the study of a defect (r²SCAN, against HSE06's band edges) predicts that Li substituting for Mg (LiMg) in magnesium beryllium phosphide (MgBe2P2) in P-3m1, #164 has a mid-gap defect formation energy in the most favourable chemical-potential limit of -0.29 eV.